{"compound": "lithium mercury aluminum selenide (LiHg2AlSe4)", "space_group": "I-4", "system": "(110) in-plane biaxial strain of +3%", "method": "r2SCAN", "remark": "doubtful", "total (electronic + ionic) dielectric constant": 15.5}
{"compound": "sodium cadmium indium selenide (NaCd2InSe4)", "space_group": "I-42m", "method": "r2SCAN", "total (electronic + ionic) dielectric constant": 8.9}
{"compound": "Cs3BS3", "space_group": "P63/m", "method": "r2SCAN", "total (electronic + ionic) dielectric constant": 3.8}
{"compound": "LaNbO4", "space_group": "I41/a", "system": "+1.5% uniaxial strain along [001]", "measured": "unstrained LaNbO4 (C2/c): static permittivity 20 (ceramic, microwave frequency)", "method": "PBEsol", "total (electronic + ionic) dielectric constant": 18.0}